CuAlSe2(101) on a ZnGeP2(101) substrate, fit 2 | hybrid DFT (HSE06) (remark: this method missed its lab check) | band offset VBM(CuAlSe2) − VBM(ZnGeP2): -0.39 eV | band offset CBM(CuAlSe2) − CBM(ZnGeP2): 0.05 eV